DFT results

According to r²SCAN+rVV10, RhIn13Bi13 (space group R3, no. 146) has a net magnetic moment μ of 0.00 μB per atom.